Simulation summary

LiPtGa2 [Fm-3m], r2SCAN structure by LAK + Boltzmann transport with a constant mean free path (remark: not checked against measurements) → transverse Lorentz-force magnetoresistance Δρ/ρ (mean over three axes, B × MFP = 100 T nm) 0.97 %, transverse Lorentz-force magnetoresistance Δρ/ρ (mean over three axes, B × MFP = 1000 T nm) 25 %, longitudinal orbital magnetoresistance Δρ/ρ at Bℓ = 100 T nm, averaged over three axes 0.73 %, longitudinal orbital magnetoresistance Δρ/ρ at Bℓ = 1000 T nm, averaged over three axes 19 %
α-germanium selenide [Pnma, #62], point defect Ta_Ge by HSE06 (remark: spin-orbit coupling matters here, and is left out; less sure for a partly filled d or f shell) → (1-/0) thermodynamic transition level above the valence band edge 1.04 eV, (1-/0) thermodynamic transition level below the conduction band edge 0.33 eV
loss of one H atom from adsorbed SiH4 to the Mo(110) surface, leaving SiH3* and H*, at a N(CH3)2 precoverage of 4.5 per nm², slab cell with a surface area of 1.12 nm² by r2SCAN+rVV10//rev-vdW-DF2 (remark: the same calculation in rev-vdW-DF2 missed its lab check on clean surfaces' barriers; the layer rearranges into a higher form than its reference, and a lower one may exist; an adsorbed state may be short-lived; it may split as it lands) → forward activation barrier from the adsorbed reactant 0.15 eV
amorphous InGaZnO4 generated with a cooling rate of 270 K/ps, O atom (bonded to 2 In and 2 Zn; 3.63 Å from the defect) at an O vacancy (charge +2; the missing O was bonded to 1 In and 3 Zn; nearest metals Zn at 1.9 Å, Zn at 2.1 Å, In at 2.6 Å, Zn at 2.9 Å and Ga at 3.3 Å) by HSE06 on r2SCAN geometries (remark: such values missed their lab check; a learned potential made the glass; includes a lasting rearrangement of the glass) → nuclear quadrupole coupling constant C_Q of ¹⁷O 5.01 MHz
wurtzite AlN alloyed with Y at 8.33% of the cation sites, (0001) film, 0% epitaxial strain, one Al44Y4N48 SQS supercell by LDA (remark: the same calculation in r2SCAN+rVV10 missed its lab check) → electromechanical coupling coefficient k_t² 10.5 %
reaction Ti(N(CH3)2)4* + H* → Ti(N(CH3)2)3* + HN(CH3)2* on Al-terminated γ-TiAl(110) by optB88-vdW//rev-vdW-DF2 (remark: this method puts whole depositions too far uphill) → ΔE of reaction with adsorbates at infinite separation -0.79 eV
GaN (gallium nitride), V_N-V_Ga complex, charge -1, spin 1/2, about C1 symmetry, nucleus: Ga with 4 N at 1.85 to 1.98 Å, 3.87 Å from the atom with the most spin by HSE06 (remark: the isotropic part lacks core polarization) → gallium-69 hyperfine parameter along the principal axis of weakest coupling -6.25 MHz, gallium-69 hyperfine parameter along the principal axis of second-strongest coupling -7.11 MHz, ⁶⁹Ga principal hyperfine coupling constant (largest in magnitude) -7.18 MHz
one Ni atom on free-standing pristine monolayer WSe2 in the 1H phase, under 6% biaxial tension by rev-vdW-DF2 on r2SCAN+rVV10 geometries (remark: the same calculation in r2SCAN+rVV10 missed its lab check) → −ΔE_ads at the most stable site, relative to the free atom 3.85 eV, energy at the penetration transition state, referenced to the free atom -3.08 eV
monoclinic ZrO2 [P21/c], Sn on Zr's site, charge -2, atom: O with 3 Zr at 2.11 to 2.19 Å and 1 Sn at 2.60 Å, 2.6 Å from the defect by PBEsol ΔSCF on r2SCAN geometries (remark: such values missed their lab check) → O 1s binding energy shift with respect to the corresponding site in the pristine bulk -0.84 eV, O 1s core-level shift with respect to the site-averaged pristine bulk value -0.62 eV
the gas-phase dissociative ionization e⁻ + ZrCl3(NMe2) → ZrCl3 + NMe2⁺ + 2 e⁻ by B2GP-PLYP-D3(BJ)//ωB97X-D3(BJ) (remark: not checked against measurements; a ground state's spin is unsure; the ion is taken intact, though it has a lower isomer) → 0 K thermochemical threshold energy 12.81 eV
a-InGaZnO (In:Ga:Zn = 3:1:2), O atom (bonded to 4 In at 2.16 to 2.21 Å), defect-free quenched configuration #2 by r2SCAN (remark: such values missed their lab check; a learned potential made the glass) → nuclear quadrupole coupling constant C_Q of ¹⁷O 2.23 MHz, η_Q 0.61
TiSi2 (titanium disilicide) [Fddd, #70], point defect Ta_Ti by PBEsol on r2SCAN geometries (remark: not checked against measurements) → E_sol(Ta), μ_Ta = E_bulk(Ta), μ_Ti = E_bulk(Ti) 0.16 eV
clean (-111)-oriented monoclinic HfO2 surface, surface O atom (bonded to 2 Hf, and to Hf of the adsorbate; 0.1 Å above the adsorbate-free surface's top heavy atom) beside intact adsorbed Hf(NMe2)4, 0.76 nm⁻² coverage by PBEsol ΔSCF on r2SCAN+rVV10 geometries (remark: its lab check passed, but had no case like this) → O 1s binding energy (referenced to the vacuum level of the adsorbate-free surface, calibrated to one measured line) 534.99 eV, O 1s CLS relative to the substrate component -0.66 eV
reaction Ru(dmbd)(CO)* → Ru(dmbd)* + CO* on Ru(10-15), dmbd: 2,3-dimethylbutadiene by rev-vdW-DF2 (remark: this method puts whole depositions too far uphill) → ΔE of reaction with adsorbates at infinite separation -0.14 eV
gaseous SbMe2(vinyl) by PBE0-D3(BJ) → permanent dipole moment 0.64 D, highest occupied molecular orbital (HOMO) energy -6.56 eV, theoretical frontier orbital energy gap 6.13 eV, ZPVE 299.6 kJ/mol, S⦵(298 K) 383 J/(mol K), harmonic vibrational frequency of the most intense IR band 528 cm^-1
gas-phase dissociative ionization e⁻ + pyrrolidine → NC4H8 + H⁺ + 2 e⁻ by B2GP-PLYP-D3(BJ)//ωB97X-D3(BJ) (remark: this method's mean absolute error is over its lab check's limit) → 0 K thermochemical threshold energy 17.34 eV
a-InGaZnO (In:Ga:Zn = 1:3:6), O atom (of those within 4 Å) whose 1s level changes most at an O vacancy (charge 0) by LAK with a full core hole on r2SCAN geometries (remark: such values missed their lab check; a learned potential made the glass; some sites may ionize in a larger cell; some sites include a lasting rearrangement of the glass) → O K-edge absorption centroid shift relative to the same atom without the defect, averaged over 17 sites -0.03 eV, lowest value over 17 sites of the oxygen K-edge X-ray absorption centroid shift, referenced to the same atom without the defect -0.24 eV, shift of the intensity-weighted mean energy of the oxygen K-edge absorption from the same atom's defect-free value, maximum over 17 sites 0.26 eV, site-to-site variation in the centroid shift of the oxygen K-edge absorption spectrum (1σ, 17 sites) 0.14 eV, mean O K-edge XAS centroid shift for the 3 sites bonded to 2 Ga and 1 Zn, relative to the same atom in the defect-free structure -0.01 eV, mean O K-edge XAS centroid shift for the 6 sites bonded to 1 Ga and 3 Zn, relative to the same atom in the defect-free structure -0.05 eV
GaP (gallium phosphide), point defect F_P, μ_i = μ_i(pure element) for every species by r2SCAN with HSE06 band edges (remark: not checked against measurements) → defect formation energy with E_F halfway between the VBM and CBM -0.64 eV, preferred defect charge q with the electron chemical potential at mid-gap 0.00 e
gaseous MoI5, name: molybdenum pentaiodide by ωB97M-V//ωB97X-D3(BJ) (remark: not checked against measurements; unsure, as CCSD(T) disagrees; probably a little low, as the bonds to iodine come out too short) → vertical electron affinity (VEA) 3.73 eV, anion VDE 4.34 eV
elementary step Rh(acac)(CO)* → Rh(CO)* + acac* over Rh(211), acac: acetylacetonate by r2SCAN+rVV10//rev-vdW-DF2 (remark: the same calculation in rev-vdW-DF2 missed its lab check; the slab's lower magnetic state isn't used) → forward activation barrier from the adsorbed reactant 0.36 eV
wurtzite AlN alloyed with In at 16.7% of the cation sites, (0001) film, -1% epitaxial strain, one Al40In8N48 SQS supercell by r2SCAN (remark: the same calculation in r2SCAN+rVV10 missed its lab check) → electromechanical coupling coefficient k_t² 3.9 %
gaseous (CH3)2CNHNH2 by ωB97M-V//ωB97X-D3(BJ) (remark: not checked against measurements) → adiabatic electron affinity for forming the anion as weakly bound fragments 1.48 eV
(110) face of rutile TiO2 without adsorbates, reaction Ti* + CH3COOH(g) → Ti(CH3COO)* + H* (on O) at a top Ti atom (originally bonded to 5 O), 1.15 nm² slab cell by rev-vdW-DF2//r2SCAN+rVV10 (remark: not checked against measurements; sensitive to the slab's thickness) → ΔE of ligand uptake -1.96 eV
Al/Ni-terminated NiAl(110) with adsorbed CH3NH2 by optB88-vdW//rev-vdW-DF2 (remark: the same calculation in rev-vdW-DF2 missed its lab check on binding energies) → harmonic ΔG_ads at 200 °C, 10 Pa 0.14 eV, harmonic ΔG_ads at 300 °C, 10 Pa 0.38 eV, harmonic ΔG_ads at 400 °C, 10 Pa 0.62 eV
F-43m 3C-SiC with 1.56% Bi occupancy of the Si site (7.6×10²⁰ cm⁻³), periodically repeated neutral dopants, lattice constants fixed at the undoped r2SCAN values, no SOC by LAK on r2SCAN geometries (remark: not checked against measurements) → E_F − E_CBM of the pure host at equal electron concentration with a homogeneous compensating background charge 0.411 eV
zinc blende ZnO with Sr on 8.33% of the cation sites, stress-free, one quasi-random Zn44Sr4O48 cell by HSE06 on r2SCAN+rVV10 geometries (remark: not checked against measurements) → valence band edge relative to the wurtzite VBM, with levels aligned at the anions 0.02 eV, CBO with respect to the wurtzite phase (anion-aligned, positive if higher than in wurtzite) -0.07 eV
LaRh3Si2 [Imma, #74], structure optimized with r2SCAN, axes chosen so that b > a > c by HSE06 + Boltzmann transport with a constant relaxation time (remark: the same calculation in r2SCAN missed its lab check on Hall coefficients for a constant mean free path; so anisotropic that a polycrystal's value can lie far from the mean) → ordinary R_H (B ∥ a, B → 0, 295 K) 6.86 ×10⁻¹⁰ m³/C, ordinary low-field Hall coefficient R_H for B ∥ b at 295 K (negative for electrons) 25.2 ×10⁻¹⁰ m³/C, weak-field ordinary Hall constant at 295 K for a c-axis field (positive if hole-like) 25.9 ×10⁻¹⁰ m³/C, directionally averaged low-field Hall coefficient R_0 at T = 295 K 19.3 ×10⁻¹⁰ m³/C
gas-phase dissociative electron attachment e⁻ + AlH2(OMe) → AlH2⁻ + OCH3 by B2GP-PLYP-D3(BJ)//ωB97X-D3(BJ) (remark: not checked against measurements) → 0 K thermochemical threshold energy 4.04 eV
β-Si3N4(0001) with 6.0 OH and 6.0 NH per nm², ordered monolayer of the silanetriol C4H12O3Si (O-H* + R-Si(OH)3 → O-Si(OH)2R* + H2O, R = butyl), 4 molecules per nm², 2 per cell by rev-vdW-DF2 (remark: the silanes aren't cross-linked) → number of gauche torsions along the tails, N_g 0 per cell, mean number of surface anchoring bonds 1 per molecule, avg. bond length, adsorbate Si to substrate O 1.65 Å
clean, fully strained Ge0.875Sn0.125(001)-2×1, lattice-matched in plane to Ge (strain −1.9%), reaction PH3(g) → PH2* + H* (dissociative adsorption) at the two atoms of one dimer (bare Ge and bare Ge), in-plane supercell area 2.56 nm² by r2SCAN+rVV10 (remark: one random arrangement of the alloy) → TS distance between the P and Ge atoms that become bonded 2.35 Å, TS distance between the H and Ge atoms that become bonded 1.94 Å, TS bond length of the P–H bond that is cleaved 1.64 Å, lower bound on the imaginary frequency of the transition state 893 cm^-1
a-InGaZnO (In:Ga:Zn = 2:3:1), O atom (bonded to 3 Ga and 1 Zn; to 2 Ga and 1 Zn without the defect; 3.01 Å from the defect) at interstitial H (charge -1; as H on metal; nearest metals Zn at 1.6 Å, Ga at 1.9 Å, Zn at 2.3 Å, Ga at 2.8 Å and Ga at 3.0 Å) by r2SCAN (remark: not checked against measurements; a learned potential made the glass; usually not the lowest form at this charge; without the cell's charged background, about 0.2 eV higher per unit of positive charge; with the core hole its sign may differ) → initial-state oxygen 1s core-electron binding energy minus its mean value in the film without defects -0.12 eV, initial-state O 1s core-level binding energy shift relative to the same atom in the defect-free structure -0.31 eV
gas-phase abstraction Ru(EtCp)(dmpd) + OH → Ru(cyclo[C(CH2CH2)CHCHCHCH])(dmpd) + H2O, dmpd: 2,4-dimethylpentadienyl by PW6B95-D3(BJ)//ωB97X-D3(BJ) (remark: the same calculation in ωB97M-V missed its lab check on transition metals' reaction enthalpies) → Δ_rH(298 K) -20.5 kJ/mol